First-principles data

1. GePdZr [No. 187]: DFT-PBEsol formation energy from the elements -0.88 eV/atom
2. C2Ga13 [No. 166]: DFT-HSE06 atomic volume 19.7 Å³/atom